First-principles data

BaMo2F8 (Immm) by r2SCAN (remark: not the ground state) => ΔE_f -3.00 eV per atom
Ca4GeTe4Se (I4) by PBEsol (remark: doubtful) => CBM effective mass 0.40 m0